SrRh2P2 [I4/mmm, tetragonal]; r²SCAN; average volume per atom: 18.4 A^3/atom
Gd4SiTe3 [I4/mmm, tetragonal]; r²SCAN; average volume per atom: 29.2 A^3/atom